Computed values

the surface reaction HCOOH(ad) → COOH(ad) + H(ad) on ethylbenzene-modified Mo(321) (1.2 molecules nm⁻²) (1.67 nm² cell, PhEt: ethylbenzene) was studied in RPBE//rev-vdW-DF2 (remark: any barrier to entering the layer is left out), where its energy of the transition state relative to the gas-phase reactant equals -0.48 eV.

Within RPBE//rev-vdW-DF2, CH<sub>3</sub>CH<sub>2</sub>OH(ads) → CH<sub>2</sub>CH<sub>2</sub>OH(ads) + H(ads) on Ru(0001) at a F precoverage of 11.8 nm⁻² (lateral cell area: 1.02 nm²) (remark: the barrier may be too high, as the path starts above the reactants' lowest state; any barrier to entering the layer is left out) is found to have an energy of the transition state relative to the gas-phase reactant of 1.78 eV.

RhH(CO)<sub>4</sub>(ads) → Rh(CO)<sub>4</sub>(ads) + H(ads) on Rh(111) at an O precoverage of 7.9 nm⁻² (lateral cell area: 1.01 nm²) was studied in rev-vdW-DF2 (remark: this method missed its lab check on clean surfaces' barriers; the layer rearranges into a higher form than its reference, and a lower one may exist; the search may have missed a lower arrangement of the layer; the saddle is mainly another motion than the bond's breaking), where its energy of the transition state relative to the gas-phase reactant equals -1.56 eV.

Within r2SCAN+rVV10//rev-vdW-DF2, *HCOOH → *COOH + *H on PF<sub>3</sub>*-precovered Ir(111), 2.9 PF<sub>3</sub>* nm⁻² (lateral cell area: 1.03 nm²) (remark: the same calculation in rev-vdW-DF2 missed its lab check on clean surfaces' barriers; any barrier to entering the layer is left out) is found to have an energy of the transition state relative to the gas-phase reactant of -0.36 eV.

Within r2SCAN+rVV10//rev-vdW-DF2, the reaction Ni(iPr-amd)2* → Ni(CH<sub>3</sub>CH(CH<sub>3</sub>)NC(CH<sub>3</sub>)NC(CH<sub>3</sub>)CH<sub>3</sub>)(iPr-amd)* + H* on Al/Ni-terminated NiAl(110) precovered with 1.8 CH<sub>3</sub>CH(CH<sub>2</sub>)CH<sub>3</sub> per nm² (1.64 nm² cell, iPr-amd: N,N'-diisopropylacetamidinate) (remark: the same calculation in rev-vdW-DF2 missed its lab check on clean surfaces' barriers; any barrier to entering the layer is left out) is found to have an energy of the transition state relative to the gas-phase reactant of -0.52 eV.